Simulation summary

At the r2SCAN+rVV10 level, orthorhombic ordered Ge₀.₂Si₀.₈C [Cmc2₁] (partner: Ag(111)) shows a work of adhesion to Ag(111) (r2SCAN+rVV10) of 1.73 J/m², a Wad/W_coh with Ag(111) (r²SCAN+rVV10) of 0.74 and an Ag(111) interface energy σ_int from r2SCAN+rVV10 of 2.36 J/m².

At the r2SCAN+rVV10 level, orthorhombic BeSiN₂ [Pna2₁] (partner: Ag(111), face: (0 1 0)) shows a work of adhesion to Ag(111) (r2SCAN+rVV10) of 1.10 J/m², a Wad/W_coh with Ag(111) (r²SCAN+rVV10) of 0.47 and an Ag(111) interface energy σ_int from r2SCAN+rVV10 of 2.89 J/m².

At the r2SCAN+rVV10 level, orthorhombic MgGeN2 [Pna21] (partner: Ag(111)) shows a work of adhesion to Ag(111) (r2SCAN+rVV10) of 1.16 J/m², a Wad/W_coh with Ag(111) (r²SCAN+rVV10) of 0.49 and an Ag(111) interface energy σ_int from r2SCAN+rVV10 of 2.07 J/m².

At the r2SCAN+rVV10 level, wurtzite AlN (partner: Ag(111)) shows a work of adhesion to Ag(111) (r2SCAN+rVV10) of 1.27 J/m².

At the r2SCAN+rVV10 level, orthorhombic BeGeN₂ [Pna2₁] (partner: Ag(111)) shows a work of adhesion to Ag(111) (r2SCAN+rVV10) of 1.87 J/m², a Wad/W_coh with Ag(111) (r²SCAN+rVV10) of 0.79 and an Ag(111) interface energy σ_int from r2SCAN+rVV10 of 1.73 J/m².

According to r2SCAN+rVV10, BaSrO2 [R-3m] (partner: Ag(111)) has a work of adhesion to Ag(111) (r2SCAN+rVV10) of 0.67 J/m², a Wad/W_coh with Ag(111) (r²SCAN+rVV10) of 0.29 and an Ag(111) interface energy σ_int from r2SCAN+rVV10 of 1.11 J/m².

According to r2SCAN+rVV10, Mg4As2O9 [P-3c1] (partner: Ag(111)) has a work of adhesion to Ag(111) (r2SCAN+rVV10) of 0.79 J/m², a Wad/W_coh with Ag(111) (r²SCAN+rVV10) of 0.34 and an Ag(111) interface energy σ_int from r2SCAN+rVV10 of 1.60 J/m².